First-principles data

With TASK, we obtain for Pb3GeS2Se2 [Cmmm] a median optical transition energy E_med of 3.443 eV.

With DFT (PBEsol), we obtain for Ag₂AsOF₅ [Imm2] (biaxially strained by -1% in the (001) plane) a median optical transition energy E_med of 9.131 eV, a strain energy of 1.071 meV atom⁻¹ and a mean in-plane stress σ_∥ (positive = tensile) of -0.740 GPa.

With r²SCAN+rVV10, we obtain for SrPbPBr [Pmm2] a median optical transition energy E_med of 4.132 eV.

With r²SCAN+D4, we obtain for MgZnGa₂Al₂O₈ [Imm2] (biaxially strained by -1.5% in the (001) plane) a median optical transition energy E_med of 12.20 eV, a strain energy of 3.998 meV atom⁻¹ and a mean in-plane stress σ_∥ (positive = tensile) of -4.119 GPa.